Simulation summary

Task: estimate the DFT-PBEsol result for Ga substituting for Zn in PdZnAl4 [R-3m] (1 in 4).
Answer: density of states within about 0.4 eV of the Fermi level 0.307 states/eV per atom